underdense amorphous InGaZnO$_4$ of density 5.24 g/cm³, O atom (bonded to 1 In and 2 Ga; 3.33 Å from the defect) at interstitial H (charge +1; as a hydroxyl; nearest metals Ga at 2.5 Å, Zn at 2.5 Å, Zn at 2.9 Å, In at 3.1 Å and In at 3.4 Å) | DFT (r2SCAN) (remark: such values missed their lab check; a learned potential made the glass) | ¹⁷O C_Q: 5.00 MHz | η$_Q$: 0.81
polar orthorhombic (Pca21) Hf0.5Zr0.5O2 with In on 3.12% of the cation sites and Ta on 3.12% of the cation sites, stress-free, one quasi-random Hf15Zr15InTaO64 cell, uniform polarization reversal with the polar and spacer layers swapping roles | DFT (r2SCAN) (remark: not checked against measurements) | total energy change on polarization reversal with the dopant configuration frozen: -0.4 meV per formula unit | half the switched polarization along c: 51.6 μC/cm2
the reaction AlFI2* → AlFI* + I* on Al/Rh-terminated RhAl(110) | harmonic transition-state theory on optB88-vdW//rev-vdW-DF2 (remark: the same calculation in rev-vdW-DF2 missed its lab check on barriers; a pose with a barely broken bond is lower) | log10 k$_b$ (s⁻¹ per site, unit coverages) at 300 °C: 10.7
gaseous Ru(CO)(CNMe)⁺, cation of: carbonyl(methyl isocyanide)ruthenium | ωB97M-V//ωB97X-D3(BJ) | multiplicity of the electronic ground state: 2
amorphous Si$_3$N$_4$, surface groups: 4.3 NH$_2$/nm² + 4.3 NH/nm², reaction [C2H3O2]* + MoO2(acac)2 → acac* + [C2H3O2]MoO2(acac) (MoO2(acac)2 = bis(acetylacetonato)dioxomolybdenum) at a full inhibitor layer of acetic acid (bound by AcOH + NH2* → C2H3O2* + NH3; 4.3 per nm²), 10 Pa gas pressure, 1.16 nm² cell | transition-state theory on ωB97M-V//r2SCAN+rVV10 (remark: not checked against measurements; a higher saddle may lie on the way; from a constrained structure, not a true saddle; its edge-sharing tetrahedra may be unusually reactive; one patch of a glass that a learned potential made; the slab has a lower form; with estimated vibrations) | decadic logarithm of the rate coefficient in s⁻¹ for reaction out of the adsorbed state at 250 °C: -18.0
alpha-quartz SiO2 (space group P3221), Bi on Si's site, net spin 1 μB at charge 0 and 0 μB at charge -1 | hybrid DFT (HSE06) (remark: other motions may carry the capture; one vibration describes it poorly; such barriers missed their lab check, and real ones can be far lower) | E$_b$ (Marcus), electron capture, q = 0: 1.83 eV
dimolybdenum carbide (Mo$_2$C) (space group Pbcn, #60), Cu impurity, chemical-potential range limited by precipitation of the pure elements or by vacancies forming spontaneously, without other compounds as competing phases | PBEsol on r2SCAN geometries (remark: the same calculation in r2SCAN missed its lab check) | activation energy for Mo-vacancy-mediated diffusion at equilibrium under Mo-rich conditions, referenced to the most stable site: 5.53 eV | equilibrium E$_a$ for Mo-vacancy-assisted diffusion from the ground-state site, C-rich: 5.23 eV
cyclo-C(CF$_3$)CHC(CF$_3$)OSiO adsorption structure on Cu(111) | rev-vdW-DF2 | Bader charge on the adsorbate (net): 0.09 e | adsorbate-induced work function change, one adsorbate per 1.41 nm²: 0.02 eV | highest adsorbate normal-mode frequency (harmonic approximation): 3154 cm^-1
molybdenite (molybdenum disulfide) (space group P6$_3$/mmc, #194), Mn$_{\mathrm{Mo}}$ defect | hybrid DFT (HSE06) (remark: less sure for a partly filled d or f shell; a charge may not be stable; this method missed its lab check) | ε(1-/2-) − E$_v$: 1.36 eV | E$_c$ − ε(1-/2-): 0.09 eV
WOCl$_3$ adsorbed on Si-terminated t-WSi$_2$(112) | detailed balance with unit sticking on r2SCAN+rVV10//rev-vdW-DF2 (remark: the same calculation in rev-vdW-DF2 missed its lab check on binding energies; the surface itself rearranges; some starts fell apart, so it may be short-lived) | log10(k$_d$/s⁻¹) for desorption at 200 °C: -14.7 | log10(k$_d$/s⁻¹) for desorption at 300 °C: -8.8 | log10(k$_d$/s⁻¹) for desorption at 400 °C: -4.6
polar Pca2₁ ZrO$_2$ containing Be on 3.12% of cation sites together with compensating O-site vacancies on 1.56% of O sites, zero pressure, one Zr$_{31}$BeO$_{63}$ SQS | DFT (r2SCAN) (remark: not checked against measurements) | lattice parameter a: 5.286 Å | b-axis lattice parameter: 5.089 Å | c-axis lattice parameter: 5.089 Å
bare NiSi(010), in the setting Pnma, whose b is the shortest axis, Si atom (in SiH2; bonded to 2 H, and to 2 Ni of the surface; one of 2 alike) of reacted Si2H6 (split into H4Si2 (on Ni) and 2 × H (on Si)), coverage 0.89 per nm² | r2SCAN on r2SCAN+rVV10 geometries (remark: the thin slab distorts; the surface is metastable, as it has a lower form; other products may be lower) | Bader effective charge of silicon in the ground state: 1.50 e | Bader charge on Si in the core-hole state, including the charge of the hole: 0.51 e | increase in the adsorbate's Bader electron population with the core hole (an overestimate of the charge transfer): 1.21
the reaction H2O* + O* → 2 OH* on Si-terminated C54-TiSi2(111) | r2SCAN+rVV10//rev-vdW-DF2 (remark: the same calculation in rev-vdW-DF2 missed its lab check) | E$_a$ relative to separately adsorbed reactants: 0.08 eV
amorphous SiBCN with 8 at.% H (Si$_{28}$B$_{24}$N$_{54}$C$_8$H$_{10}$ model), one CO2 molecule | rev-vdW-DF2 on r2SCAN+rVV10 geometries (remark: not checked against measurements; the glass is a bond-switching model; for the intact gas, which may also react with the glass; may be too low, as a cell with no path isn't counted; in some cells the gas reacts beyond the saddle) | overall permeation barrier along the optimal minimum-energy path (MEP) through the glass, referenced to the isolated gas species (3-cell median): 0.95 eV | migration barrier from the lowest-energy site to the highest saddle point on the most favorable path through the glass, median across 3 simulation cells: 1.38 eV
wurtzite GaN with Zr on 6.25% of the cation sites and compensating vacancies on 2.08% of the cation sites, stress-free, one quasi-random Ga44Zr3N48 cell | DFT (r2SCAN) (remark: not checked against measurements) | longitudinal bulk acoustic wave velocity along the c axis, open circuit: 7.69 km s⁻¹
monoclinic hafnium oxide, Va$_{\mathrm{O}}$-C$_{\mathrm{O}}$ complex, lowest-energy configuration for each charge state | hybrid DFT (HSE06) (remark: its two charges lie on unlike sites or axes; not checked against measurements) | ε(1-/2-) − E$_v$: 4.83 eV | d(E$_T$ − E$_V$)/dp, -1/-2 level: 8 meV/GPa | pressure coefficient of the (-1/-2) transition level relative to the conduction band, as depth below the CBM: -8 meV/GPa
antiparallel MoSe$_2$-on-WSe$_2$ heterobilayer with AbA CbC stacking, stacking written from the bottom layer up, anion sites capitalized, lattice mismatch fully accommodated by strain, field-effect doping with two symmetric gates, 300 K electronic temperature, no relaxation upon doping | r2SCAN+rVV10 (remark: not checked against measurements) | fraction of free carriers localised on layer 1 from the bottom at an electron concentration of 0.3×10¹³ cm⁻²: 0.01 | fraction of free carriers localised on layer 2 from the bottom at an electron concentration of 0.3×10¹³ cm⁻²: 0.99 | fraction of free carriers localised on layer 1 from the bottom at an electron concentration of 1×10¹³ cm⁻²: 0.03 | fraction of free carriers localised on layer 2 from the bottom at an electron concentration of 1×10¹³ cm⁻²: 0.97 | fraction of free carriers localised on layer 1 from the bottom at an electron concentration of 3×10¹³ cm⁻²: 0.17 | fraction of free carriers localised on layer 2 from the bottom at an electron concentration of 3×10¹³ cm⁻²: 0.83
the gas-phase dissociative ionization e⁻ + LiBr → Li⁺ + Br + 2 e⁻ | r2SCAN-D4//ωB97X-D3(BJ) (remark: not checked against measurements) | 0 K thermochemical limit for the reaction: 9.57 eV
CCHCHCO(ads) → CHCHC(ads) + CO(ads) on Ni(111) | harmonic transition-state theory on r2SCAN+rVV10//rev-vdW-DF2 (remark: the same calculation in rev-vdW-DF2 missed its lab check on barriers) | log10 of the rate constant of the forward reaction in s⁻¹ at 200 °C: 8.5 | log10 of the rate constant of the forward reaction in s⁻¹ at 300 °C: 9.4 | log10 of the rate constant of the forward reaction in s⁻¹ at 400 °C: 9.9 | log10 k$_b$ (s⁻¹ per site, unit coverages) at 300 °C: 3.4
the aqueous cleavage of the Si-O bond of Si(OSiH3)(OH)2-OSiH3 (a cluster model of SiO2) by water (helped by NH4⁺), 3 further explicit waters, etchant at 1 mol/L, associative path | LC-ωPBE-D3(BJ)/SMD//B3LYP-D4 (remark: this method missed its lab check) | Gibbs free energy of the reactant complex relative to the separated reactants at 25 °C: 19.8 kJ/mol | Gibbs energy change from the separated reactants to the first intermediate (adduct) at 25 °C: 66.4 kJ/mol | Gibbs energy ΔG of transition state 2 (transfer of hydrogen) relative to the infinitely separated reactants at 25 °C: 89.1 kJ/mol | Gibbs free energy change from the separated reactants to the second intermediate, an adduct, at 25 °C: 91.3 kJ/mol | Gibbs free energy change for forming the third intermediate (adduct) from the isolated reactants at 25 °C: 78.1 kJ/mol | relative Gibbs energy of TS4 (Si-O bond breaking, 25 °C, separated reactants set to zero): 82.7 kJ/mol
lone Ag adatom on TiN(111) with O filling all the sites that the next N layer would occupy, adsorption only, no surface reaction | DFT (PBEsol) (remark: the same calculation in r2SCAN+rVV10 missed its lab check; an idealized termination) | E$_b$ = E$_{slab}$ + E$_{atom}$ − E$_{slab}$+atom: 1.10 eV
hexagonal lanthanum oxide, H$_{\mathrm{i}}$-Va$_{\mathrm{O}}$ complex, charge -2, spin 3/2, on the O site with 4 La at a mean 2.39 Å, about C3v symmetry, nucleus: O with 4 La at 2.33 to 2.43 Å, 4.65 Å from the atom with the most spin, mean of 6 alike | hybrid DFT (HSE06) (remark: the ground state is unsure) | ¹⁷O HFC principal value A$_{ii}$ (lowest in magnitude): -0.15 MHz | ¹⁷O principal hyperfine coupling constant (middle by magnitude): 0.17 MHz | largest-magnitude principal value of the ¹⁷O hyperfine tensor: -1.76 MHz | A$_{iso}$^core(¹⁷O): 0.34 MHz
gas-phase reaction BiCl2(NiPr2) → BiCl2 + NiPr2 | a collision-limit estimate on ωB97M(2)//PBE0-D3(BJ) (remark: not checked against measurements) | log₁₀ of the upper-bound high-pressure-limit rate coefficient in s⁻¹ at 200 °C: -1.6 | log₁₀ of the upper-bound high-pressure-limit rate coefficient in s⁻¹ at 300 °C: 2.2 | log₁₀ of the upper-bound high-pressure-limit rate coefficient in s⁻¹ at 400 °C: 4.8
cubic diamond (carbon), H$_{\mathrm{C}}$ defect, off-centre H configuration, q = +1, n$_{def}$ = 1 × 10^20 cm^-3, phonon–electron scattering omitted | HSE06 (partly with r2SCAN force constants) + T-matrix and Boltzmann transport (remark: the same calculation in r2SCAN missed its lab check on dopants that give free carriers; from a small supercell, whose images affect the defect strongly) | lattice contribution to thermal conductivity at 300 K including boundary scattering with L$_b$ = 20 nm: 61.4 W/m-K | lattice contribution to thermal conductivity at 300 K including boundary scattering with L$_b$ = 100 nm: 158 W/m-K | lattice contribution to thermal conductivity at 300 K including boundary scattering with L$_b$ = 1000 nm: 327 W/m-K